With vdW-DF3-opt2, we obtain for the (001) surface of Ti3CuAl2 (space group P2/m) (20.5 Å film) (remark: doubtful: it includes the strain energy of another functional's geometry) a surface energy per unit area of 1.96 J/m2.

With MS0, we obtain for a neutral molybdenum antisite on the tungsten site (14-fold site) in TaW2Mo (space group P4mm) (32-atom cell, from the pure elements) (remark: doubtful: it includes the strain energy of another functional's geometry) an energy of formation of -0.09 eV.

Calculations on the (100) surface plane of W4Mn (space group I4/m) (3.4 Å film) with DFT-PBEsol yield a calculated band-gap energy of 0.00 eV.

With DFT-r2SCAN, we obtain for Sn2SiGe5C2 (space group Cm) an E_form of 0.48 eV/atom.